{"compound": "pristine Si(001)(2×1)", "system": "reaction SiH3Cl(g) → SiH2Cl* + H* (dissociative adsorption) at facing atoms of two dimer rows (bare Si and bare Si), simulation cell of area 2.36 nm²", "method": "HSE06-D3(BJ)//r²SCAN+rVV10", "remark": "its k-points omit Γ, so the gap may be too wide", "calculated electronic gap of the thin slab model with its surface states prior to the reaction step [eV]": 0.94, "pre-reaction HOMO level of the slab relative to E_vac [eV]": -5.49, "pre-reaction slab LUMO (vs. vacuum) [eV]": -4.55, "calculated energy gap of the thin slab including surface states at the reaction's saddle point [eV]": 0.90}
{"compound": "hydroxylated (101) face of α-cristobalite (SiO2) bearing 4.9 Q³ silanols per nm²", "system": "etch step (*O)3Si(SH) + H2O(g) → (*O)3Si(OH) + H2S(g) (H2O replacing SH), in-plane cell area of 1.63 nm²", "method": "HSE06-D3(BJ)//r²SCAN+rVV10", "calculated thin-slab bandgap (before the etch step, surface states included) [eV]": 6.45, "E_HOMO (slab, before reaction, vs. vacuum) [eV]": -7.90, "E_LUMO (slab, before reaction, vs. vacuum) [eV]": -1.45, "calculated E_gap (thin slab, incl. surface states, TS) [eV]": 5.39, "calculated thin-slab band gap including surface states after the reaction step and removal of any gaseous product [eV]": 7.76, "vacuum-referenced energy of the slab's highest occupied state after reaction and desorption of any volatile product [eV]": -9.20}